First-principles data

| compound | space group | system | method | remark | result |
|---|---|---|---|---|---|
| CH4 adsorbed on GaAs(100)-(2×2), ending in As dimers with one H each | - | coverage 0.78 per nm², intact | r2SCAN+rVV10 | not checked against measurements | E<sub>ad</sub> (negative values indicate attraction to the surface) -0.16 eV |
| wurtzite BeO | P63mc | B on Be's site next to a vacancy of O, charge +1, atom: O with 1 B at 1.53 Å and 3 Be at 1.71 to 1.74 Å, 1.5 Å from the defect | PBEsol ΔSCF on r2SCAN geometries | such values missed their lab check | O 1s core-level shift (CLS) referenced to the ideal bulk crystal 1.23 eV |
| reaction 2 Cu(hfac)(cod)(g) → Cu(s) + Cu(hfac)2(g) + 2 cod(g) | - | cod: 1,5-cyclooctadiene, hfac: hexafluoroacetylacetonate | ωB97M(2) with measured sublimation enthalpies | the same calculation in ωB97M-V missed its lab check | Δ<sub>r</sub>H(298 K) 1.67 eV |
| reaction Ru(cymene)(chd)* + O* → Ru(cymene)* + cyclo[CH(O)CH2CH2CHCHCH]* on Ru(10-11) | - | chd: 1,3-cyclohexadiene, cymene: p-cymene | harmonic transition-state theory on r2SCAN+rVV10//rev-vdW-DF2 | the same calculation in rev-vdW-DF2 missed its lab check on barriers; the path may rise further; a much lower path may exist; only an estimate, as no saddle converged | log10 of the forward rate coefficient in s⁻¹ per surface site at 200 °C, for unit coverages of the reactants -8.2; log10 of the forward rate coefficient in s⁻¹ per surface site at 300 °C, for unit coverages of the reactants -4.5; log10 of the forward rate coefficient in s⁻¹ per surface site at 400 °C, for unit coverages of the reactants -1.8; log10 of the reverse rate coefficient in s⁻¹ per surface site at 300 °C, for unit coverages of the reacting species -25.0 |
| O<sub>2</sub>* → 2O* step on Ir(111) precovered with N,N'-dimethylacetamidinate (Me-amd) at 2.5 per nm² | - | 1.61 nm² cell, Me-amd: N,N'-dimethylacetamidinate | rev-vdW-DF2 | this method missed its lab check on clean surfaces' barriers; the clean surface's cell may differ in width | E<sub>TS</sub>(covered) − E<sub>TS</sub>(clean), both relative to the gas phase -0.40 eV |
| a-In–Ga–Zn–O with cation ratio In:Ga:Zn = 1:2:1 | - | In atom (bonded to 4 O; 2.56 Å from the defect) at interstitial H (charge +1; as a hydroxyl; nearest metals Ga at 2.4 Å, Ga at 2.5 Å, In at 2.6 Å, Ga at 2.7 Å and In at 3.0 Å) | LAK on r2SCAN geometries | such values missed their lab check, which had only other elements; a learned potential made the glass | ¹¹⁵In quadrupole coupling C_Q (eQV_zz/h) -282 MHz |
| AuAl<sub>2</sub> | Fm-3m, cubic | interstitial Ar (Ar<sub>i</sub>), another low site, Ar takes a site of Al and pushes that atom out, Ar next to 4 Au and 7 Al, host Al displaced off the lattice sites, 0.39 Å from the nearest ideal Al site | r2SCAN meta-GGA | not checked against measurements | ΔE without ZPE vs. the lowest-energy r2SCAN site (Ar next to 8 Al and 6 Au) 0.09 eV |
| interstitial H in amorphous In-Ga-Zn oxide (In:Ga:Zn = 1:3:6) | - | 154-atom sample no. 8 | HSE06 (relaxed in HSE06) + transition-state theory with r2SCAN prefactors | a learned potential made the glass; the activation energy is too high, to judge by measurements | log10 of the diffusion pre-exponential factor D<sub>0</sub> in cm²/s, charge state +1, 100 to 400 °C -0.9 |
| monoclinic ZrO<sub>2</sub> | P2<sub>1</sub>/c, monoclinic | La–Ti complex (La<sub>Zr</sub>–Ti<sub>Zr</sub>), charge -2, spin 1/2, about C1 symmetry, nucleus: Ti with 7 O at 1.92 to 2.66 Å, part of the defect and with the most spin | DD-PBE0 on HSE06 geometries | - | integrated spin magnetization in the atom's Voronoi volume 0.889 electrons |
| gas-phase removal of the THF ligand from ScCl<sub>3</sub>(thf) to give bare ScCl<sub>3</sub> | - | thf: tetrahydrofuran | B2GP-PLYP-D3(BJ)//ωB97X-D3(BJ) | not checked against measurements | bond dissociation energy at 0 K 1.79 eV |
| hydroxylated α-Al2O3(0001), with 15.3 bridging OH per nm², then modified (OH replaced by Cl: 15.3 per nm²) | - | recoil ejection of Al2Cl5 from the surface, kick along the outward normal to the group Al2Cl5 as a whole, which has 2 Al-Cl bonds to the surface and whose Al lies 1.71 Å below the highest atom, 1.37 nm² cell at 0 K | r2SCAN meta-GGA | not checked against measurements | neutral Al<sub>2</sub>Cl<sub>5</sub> removal energy at frozen geometry 4.88 eV |
| isolated ZnO(0001) slab of 7 cation planes built from the P6_3mc wurtzite phase | - | 2×2 cell, with 2 × (OH⁻ added on the positive face and H⁺ added on the negative face), doped with 1 Ca for Zn per 36 Å² cell, dopants in the outermost cation layer at the polarization's negative face | r2SCAN+rVV10 | not checked against measurements; sensitive to the arrangement of H; the k-mesh can miss a band edge | ionization potential of the positively poled surface 4.26 eV; E<sub>vac</sub> − E<sub>VBM</sub> at the negative polar surface 4.64 eV; E<sub>ea</sub> (positively polarised face) 2.99 eV; E<sub>vac</sub> − E<sub>CBM</sub> at the negative polar face 3.37 eV; calculated energy gap (counting any surface states) 1.3 eV |
| β-Ga<sub>2</sub>O<sub>3</sub> | C2/m, monoclinic | Li-on-Ga substitution (Li<sub>Ga</sub>), charge -1, spin 1/2, on the Ga site with 4 O at a mean 1.84 Å, about Cs symmetry, nucleus: Ga with 6 O at 1.93 to 2.12 Å, 4.7 Å from the atom with the most spin, mean of 2 alike | PBEsol on HSE06 geometries | - | ⁶⁹Ga quadrupole coupling constant 12.0 MHz; integrated spin magnetization in the atom's Voronoi volume 0.000 electrons |
| β-Si3N4(0001) with 6.0 NH2 and 6.0 NH per nm² | - | reaction NH2* + aniline → NHPh* + NH3 (surface group's replacement), 1.50 nm² cell | r2SCAN+rVV10 | - | post-reaction bond distance R(Si-N) of the newly formed bond 1.76 Å |
| Si<sub>2</sub>N<sub>2</sub>O | - | Si knock-on, sinoite structure, axes c < b < a, bonded to 3 N and 1 O, 200-atom cell at 0 K, kicked along [-1 -0.34 0.94], 36° from pointing at a bonded neighbour, on a line that passes 0.9 Å from the N atom 3.8 Å ahead, one trajectory after a recoil of 32.6 eV | r2SCAN molecular dynamics | - | recoil atom kinetic energy after 3.76 fs 25.14 eV; recoil atom kinetic energy after 5.31 fs 20.05 eV; recoil atom kinetic energy after 7.89 fs 15.86 eV; recoil atom kinetic energy after 10.9 fs 13.52 eV; recoil atom kinetic energy after 16.58 fs 11.04 eV; recoil atom kinetic energy after 24.26 fs 8.94 eV |
| layered hexagonal polymorph of Al<sub>0.67</sub>Sc<sub>0.33</sub>N (kept unbuckled) containing 4.17% hafnium in its cation sublattice and 4.17% carbon in its anion sublattice | - | stress-free, one quasi-random Al30Sc16Hf2C2N46 cell | r2SCAN+rVV10 | not checked against measurements | E − E<sub>wz</sub> 74.4 meV per formula unit |
| HfSiO<sub>4</sub> | I4<sub>1</sub>/amd, tetragonal | N–P complex (N<sub>O</sub>–P<sub>Si</sub>), in its lowest form at each charge | r2SCAN meta-GGA | not checked against measurements | lowest of the three principal elastic dipole components, charge -2, Fermi level pinned to the VBM (positive = lattice dilation) 8.7 eV; intermediate principal value of the elastic dipole tensor (positive = expansive) for charge state -2, Fermi level at the VBM 9.5 eV; highest principal component of the elastic dipole tensor, P<sub>max</sub> (charge state -2, Fermi level at the valence band maximum, positive for expansion of the host) 22.2 eV |
| Co | P6<sub>3</sub>/mmc, hexagonal | under a constant hydrostatic pressure of 4 GPa, in shear on (0001) along [1-100], other stresses relaxed, stress and strain counted from the hydrostatic state | r2SCAN meta-GGA | - | true shear stress τ at γ = 1.4% 1.05 GPa; true shear stress τ at γ = 3.5% 2.36 GPa; true shear stress τ at γ = 5.2% 3.23 GPa; true shear stress τ at γ = 6.1% 3.59 GPa; true shear stress τ at γ = 7% 3.89 GPa; true shear stress τ at γ = 7.6% 4.05 GPa |
| aminated monoclinic HfO2(001), with 3.8 bridging NH2 and 3.8 bridging OH per nm², then modified (NH2 replaced by Br: 0.9 per nm²) | - | recoil ejection of Br from the surface, kick along the outward normal to the Br atom, which has 1 Br-Hf bond to the surface and lies 0.19 Å below the highest atom, 1.06 nm² cell at 0 K | r2SCAN meta-GGA | - | Br–Hf bond length to the surface before the recoil 2.75 Å; Bader partial charge on the recoil bromine atom before it is kicked -0.71 e; mean Bader charge ⟨q_Hf⟩ of its bonding partners before the recoil 2.56 e |
| anatase TiO<sub>2</sub> | - | interstitial Pt (Pt<sub>i</sub>), in the lowest form on its migration path | r2SCAN meta-GGA | not checked against measurements | lowest of the three principal elastic dipole components, charge +2, Fermi level pinned to the VBM (positive = lattice dilation) 12.3 eV; intermediate principal value of the elastic dipole tensor (positive = expansive) for charge state +2, Fermi level at the VBM 14.7 eV; highest principal component of the elastic dipole tensor, P<sub>max</sub> (charge state +2, Fermi level at the valence band maximum, positive for expansion of the host) 14.7 eV |
| Si | Fd-3m, cubic | Ag substituting for Si at the interstitial-type Frank partial, Burgers vector 1/3⟨111⟩, line along ⟨110⟩, fault plane (111), core structure: 5/7 ring, with every atom fourfold, one defect per 15.4 Å of line | HSE06 on r2SCAN geometries | the same calculation in r2SCAN missed its lab check | E<sub>b</sub> to the dislocation (E<sub>b</sub> > 0 attractive), E<sub>F</sub> − E<sub>VBM</sub> = 0.19 eV 2.02 eV; E<sub>b</sub> to the dislocation (E<sub>b</sub> > 0 attractive), E<sub>F</sub> − E<sub>VBM</sub> = 0.8 eV 2.61 eV |
| Si<sub>3</sub>H<sub>8</sub>(ads) → SiH<sub>3</sub>SiH<sub>2</sub>(ads) + SiH<sub>3</sub>(ads) on the Si-terminated (10-12) surface of TaSi<sub>2</sub> at a N(CH<sub>3</sub>)<sub>2</sub> precoverage of 3.9 nm⁻² | - | 1.53 nm² cell | harmonic transition-state theory on rev-vdW-DF2 | this method missed its lab check on clean surfaces' barriers; an adsorbed state may be short-lived; it may split as it lands; the surface itself rearranges; the layer rearranges into a higher form than its reference, and a lower one may exist; only an estimate, as no saddle converged | log10(k<sub>1</sub>/s⁻¹), forward step, T = 200 °C -0.6; log10(k<sub>1</sub>/s⁻¹), forward step, T = 300 °C 1.1; log10(k<sub>1</sub>/s⁻¹), forward step, T = 400 °C 2.4 |
| Ti2AlN | P63/mmc | Ga on N's site | RPBE on r2SCAN geometries | not checked against measurements | dissolution energy of Ga with bulk Ga and N<sub>2</sub> as reference states 6.32 eV |
| ordered AlSb<sub>0.5</sub>As<sub>0.5</sub> | P-4m2, tetragonal | Si-on-As substitution (Si<sub>As</sub>), an ordered alloy | r2SCAN+rVV10 | - | N<sub>unpaired</sub> (q = 0) 1; N<sub>unpaired</sub> (q = -1) 0.0; μ_Si in the PAW sphere at defect charge state q = 0 0.03 μB |
| cubic In<sub>2</sub>O<sub>3</sub> | - | W–Zn complex (W<sub>In</sub>–Zn<sub>In</sub>), charge +2, on the In site with 6 O at 2.13 to 2.23 Å | r2SCAN meta-GGA | - | net Bader charge of one indium atom located 2.9 Å from the centre of the defect 1.94 e; net Bader charge of one oxygen atom located 3.0 Å from the centre of the defect -1.21 e; net Bader charge of one indium atom located 3.1 Å from the centre of the defect 1.95 e; average Bader charge of 2 O atoms 3.4 Å from the defect center -1.26 e; net Bader charge of one indium atom located 3.8 Å from the centre of the defect 1.94 e; net Bader charge of one oxygen atom located 3.9 Å from the centre of the defect -1.27 e |
| H-terminated GaN(000-1) | - | neutral As atom on N's site, H on three top atoms in four, 1.05 nm² cell | r2SCAN+rVV10 | - | Bader charge of the As atom (in the top atomic layer (a covered site)) -0.47 e; Bader charge of the As atom (in the top atomic layer (a threefold site)) -0.89 e; Bader charge of the As atom in the third atomic layer -1.04 e; net atomic charge of As from Bader analysis, fifth atomic layer -1.02 e |
| Mo(110) with no preadsorbed species | - | band of the up-and-down vibration of H bonded to three Mo (mixed with the in-plane vibration of H bonded to three Mo; the lower in wavenumber of 2 such; one mode per cell) at the reacting site before the step SiH2* → SiH* + H* (earlier: SiH4 dissociates at its bond to H, then the fragment gives H to the face), 1.1 nm² cell | r2SCAN+rVV10 | - | relative contribution of the named vibration to the band 78 % |
| HfZrO4 | Pc | C on O's site, on the O site with 2 Hf + 2 Zr neighbours at a mean 2.19 Å, and after taking an electron on the O site with 2 Hf + 2 Zr neighbours at a mean 2.19 Å, net spin 0 μB at charge +4 and 1 μB at charge +3, in a metastable form at charge +3 | r2SCAN meta-GGA | it has rearranged away from the named sites; such energies were too low in their lab check | vertical photoionisation energy for electron release from charge state +3 2.23 eV |
| cubic Y2O3 | Ia-3 | Ti on Y's site, in its lowest form at each charge | r2SCAN meta-GGA | not checked against measurements | relaxation volume of the defect with charge 0 -10.8 Å3 |
| a-Al<sub>2</sub>O<sub>3</sub>/a-In<sub>3</sub>GaZn<sub>2</sub>O<sub>8</sub> stack | - | O atom (bonded to 1 Zn at 1.90 Å and 2 In at 1.99 to 2.08 Å; 2.9 Å from the defect's centre; 1.5 Å into the amorphous In3GaZn2O8 from the interface) at an O vacancy with added 2 H (charge +4; 2.3 Å into the amorphous In3GaZn2O8 from the interface) in a stack | HSE06 ΔSCF | atoms' shifts narrowly missed their lab check; one small model of the interface; includes a wider rearrangement of the stack; an unsure alignment; the passivant doesn't stay bonded at the defect; the defect has rebonded away from its first site | O 1s binding energy shift relative to the average inside the defect-free amorphous In<sub>3</sub>GaZn<sub>2</sub>O<sub>8</sub> -0.02 eV |
| layered hexagonal GaN alloyed with Be and Ge (16.7% and 16.7% of the cation sublattice, respectively), flat layers imposed | - | stress-free, one quasi-random Ga32Be8Ge8N48 cell | r2SCAN+rVV10 | not checked against measurements | lattice parameter a 3.205 Å; lattice parameter c 4.789 Å |
| zinc substituting for aluminum near the interface of amorphous Al<sub>2</sub>O<sub>3</sub> on amorphous InGaZn<sub>4</sub>O<sub>7</sub> | - | 5.1 Å into the amorphous Al2O3 from interface 2, at a site bonded to 5 O | TASK | one site in one model; shallow levels aren't counted; includes a wider rearrangement of the stack | q(E<sub>F</sub> = E<sub>VBM</sub>), a-InGaZn<sub>4</sub>O<sub>7</sub> 1 e; equilibrium charge state at E<sub>F</sub> = E<sub>C</sub> in a-InGaZn<sub>4</sub>O<sub>7</sub> -1 e |